Computed values

amorphous SiO$_{2}$ with a surface OH density of 4.1 nm⁻², band of the bend of OH bonded to Si (mixed with the Si-O stretch of OH bonded to Si; motion of the slab's own bonds; the lower in wavenumber of 2 such; one mode per cell) at the reacting site before the step O-H* + SiMe3Cl → O-SiMe2Cl* + CH4, 1.5 nm² cell by GGA-PBEsol (remark: such values missed their lab check in r2SCAN+rVV10; one small patch, and a learned potential made the glass; less sure, as it couples to atoms that were held) → wave number (harmonic) 812 1/cm
Si(100)-(2×1), with one OH and one H on each dimer, and every OH on the same side of the row, band of the umbrella of CH3 bonded to N (3 modes per cell) at the reacting site after the step O-H* + Hf(NEtMe)4 → O-Hf(NEtMe)3* + HNEtMe, 1.2 nm² cell by r²SCAN+rVV10 (remark: the product may have lower forms) → intensity-weighted average harmonic wavenumber 1437 1/cm, ω$_{harm}$ (D in place of H) 1107 1/cm
beta-Si$_{3}$N$_{4}$ [P6$_{3}$/m, No. 176], Ge$_{Si}$–C$_{Si}$ pair, charge +1, C1 symmetry, local vibrational mode: the 2nd highest of 2 by RPBE at r²SCAN's lattice → wave number within the harmonic approximation 1229 1/cm
4H-SiC, H$_{i}$–Sc$_{Si}$ pair, 4H polytype, charge 0, Cs symmetry, local vibrational mode: the 3rd highest of 4, a bend or wag of H across its bond to C by r²SCAN (remark: may lie within the host's longitudinal optical band) → wave number within the harmonic approximation 978 1/cm